DFT results

Within HSE12, a neutral Te-on-In antisite in KInTe2 (space group I4/mcm) (32-atom cell) is found to have a net spin moment of the cell of 1 μB and a largest spin moment on one atom of 0.314 μB.